Simulation summary

compound & space group & case & functional & result \\
\hline
Au$_{2}$Cu$_{3}$ & I4/mmm, No. 139 & - & DFT-HSE06 & lowest optical phonon at the zone centre (negative if imaginary) 78.36 cm⁻¹ \\
Ba$_{3}$O$_{8}$Sb$_{2}$ & R$\bar{3}$m, No. 166 & -1.2% biaxial strain in the (0001) plane & DFT-HSE06 & volume 17.3 Å³ per atom \\